First-principles data

[optB86b-vdW on r2SCAN geometries] hexagonal hafnium diboride in P6/mmm, Mg impurity, rich limits from the elemental reference phases or the onset of spontaneous vacancy formation, neglecting secondary compound phases (remark: not checked against measurements; may not be converged with the cell's size; this route is in doubt): activation energy for interstitial diffusion at equilibrium under Hf-rich conditions, referenced to the most stable site = 10.87 eV, activation energy for interstitial diffusion at equilibrium under B-rich conditions, referenced to the most stable site = 14.00 eV
[optB86b-vdW on r2SCAN geometries] ZrC in Fm-3m, dissolved Si, rich limits set by the pure elements or spontaneous vacancies, ignoring other compounds (remark: not checked against measurements): activation energy for interstitial diffusion at equilibrium under Zr-rich conditions, referenced to the most stable site = 5.71 eV, activation energy for interstitial diffusion at equilibrium under C-rich conditions, referenced to the most stable site = 4.52 eV
[DFT-r2SCAN] hexagonal vanadium nitride in P6̄m2, Cd impurity, rich limits from the elemental reference phases or the onset of spontaneous vacancy formation, neglecting secondary compound phases (remark: not checked against measurements; a structure wasn't relaxed in its final electronic state): activation energy for interstitial diffusion at equilibrium under V-rich conditions, referenced to the most stable site = 10.32 eV, activation energy for interstitial diffusion at equilibrium under N-rich conditions, referenced to the most stable site = 13.03 eV